Computed values

Ba$_4$GaTaO$_8$ (Cmmm) by r2SCAN → distance between the nearest gallium and oxygen atoms 1.97 Å, distance between the nearest tantalum and oxygen atoms 1.99 Å, distance between the nearest barium and oxygen atoms 2.70 Å
BaLa$_2$Se$_4$ (I$\bar{4}$2d) by r2SCAN+rVV10 → distance between the nearest lanthanum and selenium atoms 3.02 Å, distance between the nearest barium and selenium atoms 3.20 Å